First-principles data

formula  theory  remark  thermodynamic threshold energy at 0 K [eV]
gas-phase dissociative electron attachment e⁻ + AlMe(SiMe3) → AlMe + SiMe3⁻  PBE0-D3(BJ)//ωB97X-D3(BJ)  not checked against measurements  0.82
dissociative electron ionisation of an isolated InCl(OH)₂ molecule into In(OH)₂⁺, atomic chlorine and 2 outgoing electrons  ωB97M-V//ωB97X-D3(BJ)  not checked against measurements  11.48
gas-phase ion-pair formation e⁻ + SiMe3(OMe) → SiMe3⁺ + OCH3⁻ + e⁻  PBE0-D3(BJ)//ωB97X-D3(BJ)  not checked against measurements  9.60
the gas-phase dissociative ionization e⁻ + WO2 → WO⁺ + O + 2 e⁻  ωB97M-V//ωB97X-D3(BJ)  not checked against measurements; spin-contaminated  14.63